Computed values

At the HSE level, IrPdCuGa (F-43m) (-2% biaxial strain in the (001) plane) shows a calculated band gap of 0.00 eV. According to r²SCAN, SrPbFeNbO6 (F-43m) (remark: not the ground state) has a largest spin moment on one atom of 4.071 μB. According to OFR2, SrPtAs (P63/mmc) has a density of states within about 0.2 eV of the Fermi level of 0.634 states/eV per atom. According to r²SCAN, Zr4PtZn (Cmmm) has an energy of formation of -0.49 eV/atom. At the HSE level, KSe8 (I-4m2) shows a lowest optical phonon at the zone centre (negative if imaginary) of -36.38 cm⁻¹. At the LDA level, Zn4N (Pm-3m) shows a density of states within about 0.4 eV of the Fermi level of 0.328 states/eV per atom. According to HSE, Sc2HfN2 (R-3m) has a density of states within about 0.2 eV of the Fermi level of 0.404 states/eV per atom. According to LDA, Ga2AlP2As (Imm2) (+1% biaxial strain in the (010) plane) has a calculated smallest direct gap of 1.432 eV. At the PET-OMat-S (machine-learned potential) level, Sr2PCl (R-3m) shows a lowest optical phonon at the zone centre (negative if imaginary) of 77.06 cm⁻¹. According to LDA, Be3HgTe4 (P-43m) has a birefringence (extraordinary less ordinary index) of 0.000. At the rigid-ion Morse (force field) level, zinc-blende MnO shows a highest zone-centre vibration of the computed cell of 511.3 cm⁻¹. At the SOGGA level, ZrNiCuSi2 (I-4m2) (+2.4% uniaxial strain along [100], other dimensions held) shows a calculated band gap of 0.00 eV.